According to HISS, LuScIn4S8 [C2/m, monoclinic] (ε_biax = -3% in the (010) plane) has a mean density of states in a window of roughly ±0.4 eV centred on EF of 0.322 states/eV per atom, a total energy per atom referenced to zero strain of 10.07 meV per atom and a mean biaxial stress (tension positive) of -2.109 GPa.